First-principles data

| crystal | space group | theory | remark | highest optical phonon frequency at Γ [1/cm] |
|---|---|---|---|---|
| Ba<sub>2</sub>MgO<sub>3</sub> | Immm | rigid-ion Morse (force field) | without LO-TO splitting | 461 |